Computed values

Within HSE06, Ta2O5 in Pmmn is found to have an a-axis lattice thermal conductivity at room temperature (BTE, HSE06) of 11.56 W/(m K), a lattice thermal conductivity κb at room temperature from HSE06 BTE calculations of 5.95 W/(m K), a BTE-predicted c-direction phonon thermal conductivity κph at room temperature in HSE06 of 19.04 W/(m K), a phonon mean free path at 50% cumulative lattice thermal conductivity at room temperature (BTE, HSE06) of 17.9 nm, a mean phonon thermal conductivity κph at room temperature for isotopically pure material (Boltzmann transport, HSE06) of 12.20 W/(m K) and a τ_4ph⁻¹/τ_tot⁻¹ for heat-carrying phonons at room temperature (HSE06, Boltzmann equation) of 9.2 %. In the lab, Ta2O5 (phase not stated) shows a thermal conductivity of 0.12 W/(m K) (cross-plane, 0.5-2.0 um sputtered film on silicon).
Within HSE06, TmCuO2 in R-3m is found to have an a-axis lattice thermal conductivity at room temperature (BTE, HSE06) of 22.54 W/(m K), a lattice thermal conductivity κb at room temperature from HSE06 BTE calculations of 22.54 W/(m K), a BTE-predicted c-direction phonon thermal conductivity κph at room temperature in HSE06 of 33.96 W/(m K), a phonon mean free path at 50% cumulative lattice thermal conductivity at room temperature (BTE, HSE06) of 197.4 nm, a mean phonon thermal conductivity κph at room temperature for isotopically pure material (Boltzmann transport, HSE06) of 26.69 W/(m K) and a τ_4ph⁻¹/τ_tot⁻¹ for heat-carrying phonons at room temperature (HSE06, Boltzmann equation) of 9.0 %.
CuGaSeS in I212121 was studied in HSE06, where its a-axis lattice thermal conductivity at room temperature (BTE, HSE06) equals 6.32 W/(m K), its lattice thermal conductivity κb at room temperature from HSE06 BTE calculations equals 6.68 W/(m K), its BTE-predicted c-direction phonon thermal conductivity κph at room temperature in HSE06 equals 6.81 W/(m K), its phonon mean free path at 50% cumulative lattice thermal conductivity at room temperature (BTE, HSE06) equals 154.8 nm, its mean phonon thermal conductivity κph at room temperature for isotopically pure material (Boltzmann transport, HSE06) equals 6.65 W/(m K) and its τ_4ph⁻¹/τ_tot⁻¹ for heat-carrying phonons at room temperature (HSE06, Boltzmann equation) equals 12.0 %.
Within HSE06, CoAsS in #31 is found to have an a-axis lattice thermal conductivity at room temperature (BTE, HSE06) of 59.15 W/(m K), a lattice thermal conductivity κb at room temperature from HSE06 BTE calculations of 46.77 W/(m K), a BTE-predicted c-direction phonon thermal conductivity κph at room temperature in HSE06 of 53.46 W/(m K), a phonon mean free path at 50% cumulative lattice thermal conductivity at room temperature (BTE, HSE06) of 117.5 nm, a mean phonon thermal conductivity κph at room temperature for isotopically pure material (Boltzmann transport, HSE06) of 53.65 W/(m K) and a τ_4ph⁻¹/τ_tot⁻¹ for heat-carrying phonons at room temperature (HSE06, Boltzmann equation) of 2.9 %.
chalcopyrite LiInTe2 in I-42d was studied in HSE06, where its a-axis lattice thermal conductivity at room temperature (BTE, HSE06) equals 4.95 W/(m K), its lattice thermal conductivity κb at room temperature from HSE06 BTE calculations equals 4.95 W/(m K), its BTE-predicted c-direction phonon thermal conductivity κph at room temperature in HSE06 equals 7.01 W/(m K), its phonon mean free path at 50% cumulative lattice thermal conductivity at room temperature (BTE, HSE06) equals 150.6 nm, its mean phonon thermal conductivity κph at room temperature for isotopically pure material (Boltzmann transport, HSE06) equals 5.75 W/(m K) and its τ_4ph⁻¹/τ_tot⁻¹ for heat-carrying phonons at room temperature (HSE06, Boltzmann equation) equals 22.1 %.
Within HSE06, CuAl3P2Se2 in P-4m2 is found to have an a-axis lattice thermal conductivity at room temperature (BTE, HSE06) of 10.73 W/(m K), a lattice thermal conductivity κb at room temperature from HSE06 BTE calculations of 10.73 W/(m K), a BTE-predicted c-direction phonon thermal conductivity κph at room temperature in HSE06 of 4.19 W/(m K), a phonon mean free path at 50% cumulative lattice thermal conductivity at room temperature (BTE, HSE06) of 50.6 nm, a mean phonon thermal conductivity κph at room temperature for isotopically pure material (Boltzmann transport, HSE06) of 8.68 W/(m K) and a τ_4ph⁻¹/τ_tot⁻¹ for heat-carrying phonons at room temperature (HSE06, Boltzmann equation) of 14.6 %.
LiNbO3-type ZnSnO3 was studied in HSE06, where its a-axis lattice thermal conductivity at room temperature (BTE, HSE06) equals 7.37 W/(m K), its lattice thermal conductivity κb at room temperature from HSE06 BTE calculations equals 7.37 W/(m K), its BTE-predicted c-direction phonon thermal conductivity κph at room temperature in HSE06 equals 8.33 W/(m K), its phonon mean free path at 50% cumulative lattice thermal conductivity at room temperature (BTE, HSE06) equals 55.8 nm, its mean phonon thermal conductivity κph at room temperature for isotopically pure material (Boltzmann transport, HSE06) equals 7.78 W/(m K) and its τ_4ph⁻¹/τ_tot⁻¹ for heat-carrying phonons at room temperature (HSE06, Boltzmann equation) equals 14.0 %.
Cd3BeS4 in #121 was studied in HSE06, where its a-axis lattice thermal conductivity at room temperature (BTE, HSE06) equals 7.64 W/(m K), its lattice thermal conductivity κb at room temperature from HSE06 BTE calculations equals 7.64 W/(m K), its BTE-predicted c-direction phonon thermal conductivity κph at room temperature in HSE06 equals 7.02 W/(m K), its phonon mean free path at 50% cumulative lattice thermal conductivity at room temperature (BTE, HSE06) equals 170.6 nm, its mean phonon thermal conductivity κph at room temperature for isotopically pure material (Boltzmann transport, HSE06) equals 7.66 W/(m K) and its τ_4ph⁻¹/τ_tot⁻¹ for heat-carrying phonons at room temperature (HSE06, Boltzmann equation) equals 12.3 %.
BiMg2GaN4 in #31 was studied in HSE06, where its a-axis lattice thermal conductivity at room temperature (BTE, HSE06) equals 56.00 W/(m K), its lattice thermal conductivity κb at room temperature from HSE06 BTE calculations equals 40.95 W/(m K), its BTE-predicted c-direction phonon thermal conductivity κph at room temperature in HSE06 equals 50.09 W/(m K), its phonon mean free path at 50% cumulative lattice thermal conductivity at room temperature (BTE, HSE06) equals 663.5 nm, its mean phonon thermal conductivity κph at room temperature for isotopically pure material (Boltzmann transport, HSE06) equals 50.20 W/(m K) and its τ_4ph⁻¹/τ_tot⁻¹ for heat-carrying phonons at room temperature (HSE06, Boltzmann equation) equals 2.8 %.
CdSnF6 in #148 was studied in HSE06, where its a-axis lattice thermal conductivity at room temperature (BTE, HSE06) equals 1.12 W/(m K), its lattice thermal conductivity κb at room temperature from HSE06 BTE calculations equals 1.12 W/(m K), its BTE-predicted c-direction phonon thermal conductivity κph at room temperature in HSE06 equals 1.38 W/(m K), its phonon mean free path at 50% cumulative lattice thermal conductivity at room temperature (BTE, HSE06) equals 4.2 nm, its mean phonon thermal conductivity κph at room temperature for isotopically pure material (Boltzmann transport, HSE06) equals 1.20 W/(m K) and its τ_4ph⁻¹/τ_tot⁻¹ for heat-carrying phonons at room temperature (HSE06, Boltzmann equation) equals 43.1 %.
Within HSE06, Sr2Fe3O8 in #2 (remark: without scattering by spins) is found to have an a-axis lattice thermal conductivity at room temperature (BTE, HSE06) of 3.59 W/(m K), a lattice thermal conductivity κb at room temperature from HSE06 BTE calculations of 3.31 W/(m K), a BTE-predicted c-direction phonon thermal conductivity κph at room temperature in HSE06 of 2.18 W/(m K), a mean phonon thermal conductivity κph at room temperature for isotopically pure material (Boltzmann transport, HSE06) of 3.22 W/(m K) and a largest principal value of the lattice thermal conductivity tensor at room temperature (HSE06, phonon BTE) of 4.67 W/(m K).
Within HSE06, Ca6SeS5 in #12 is found to have an a-axis lattice thermal conductivity at room temperature (BTE, HSE06) of 9.59 W/(m K), a lattice thermal conductivity κb at room temperature from HSE06 BTE calculations of 9.25 W/(m K), a BTE-predicted c-direction phonon thermal conductivity κph at room temperature in HSE06 of 9.85 W/(m K), a phonon mean free path at 50% cumulative lattice thermal conductivity at room temperature (BTE, HSE06) of 45.0 nm, a mean phonon thermal conductivity κph at room temperature for isotopically pure material (Boltzmann transport, HSE06) of 9.81 W/(m K) and a τ_4ph⁻¹/τ_tot⁻¹ for heat-carrying phonons at room temperature (HSE06, Boltzmann equation) of 10.0 %.
3R-CuRhO2 was studied in HSE06, where its a-axis lattice thermal conductivity at room temperature (BTE, HSE06) equals 114.13 W/(m K), its lattice thermal conductivity κb at room temperature from HSE06 BTE calculations equals 114.13 W/(m K), its BTE-predicted c-direction phonon thermal conductivity κph at room temperature in HSE06 equals 99.69 W/(m K), its phonon mean free path at 50% cumulative lattice thermal conductivity at room temperature (BTE, HSE06) equals 143.7 nm, its mean phonon thermal conductivity κph at room temperature for isotopically pure material (Boltzmann transport, HSE06) equals 113.51 W/(m K) and its τ_4ph⁻¹/τ_tot⁻¹ for heat-carrying phonons at room temperature (HSE06, Boltzmann equation) equals 14.1 %.
Ca2Ni3O8 in #12 was studied in HSE06, where its a-axis lattice thermal conductivity at room temperature (BTE, HSE06) equals 15.42 W/(m K), its lattice thermal conductivity κb at room temperature from HSE06 BTE calculations equals 22.55 W/(m K), its BTE-predicted c-direction phonon thermal conductivity κph at room temperature in HSE06 equals 25.47 W/(m K), its phonon mean free path at 50% cumulative lattice thermal conductivity at room temperature (BTE, HSE06) equals 73.0 nm, its mean phonon thermal conductivity κph at room temperature for isotopically pure material (Boltzmann transport, HSE06) equals 21.39 W/(m K) and its τ_4ph⁻¹/τ_tot⁻¹ for heat-carrying phonons at room temperature (HSE06, Boltzmann equation) equals 2.4 %.
Within HSE06, BaHfN2 in P4/nmm is found to have an a-axis lattice thermal conductivity at room temperature (BTE, HSE06) of 7.16 W/(m K), a lattice thermal conductivity κb at room temperature from HSE06 BTE calculations of 7.16 W/(m K), a BTE-predicted c-direction phonon thermal conductivity κph at room temperature in HSE06 of 3.83 W/(m K), a phonon mean free path at 50% cumulative lattice thermal conductivity at room temperature (BTE, HSE06) of 12.3 nm, a mean phonon thermal conductivity κph at room temperature for isotopically pure material (Boltzmann transport, HSE06) of 6.07 W/(m K) and a τ_4ph⁻¹/τ_tot⁻¹ for heat-carrying phonons at room temperature (HSE06, Boltzmann equation) of 12.5 %.
α-SrSiO3 in #15 was studied in HSE06, where its a-axis lattice thermal conductivity at room temperature (BTE, HSE06) equals 2.18 W/(m K), its lattice thermal conductivity κb at room temperature from HSE06 BTE calculations equals 2.07 W/(m K), its BTE-predicted c-direction phonon thermal conductivity κph at room temperature in HSE06 equals 2.70 W/(m K), its phonon mean free path at 50% cumulative lattice thermal conductivity at room temperature (BTE, HSE06) equals 26.3 nm, its mean phonon thermal conductivity κph at room temperature for isotopically pure material (Boltzmann transport, HSE06) equals 2.38 W/(m K) and its τ_4ph⁻¹/τ_tot⁻¹ for heat-carrying phonons at room temperature (HSE06, Boltzmann equation) equals 8.7 %.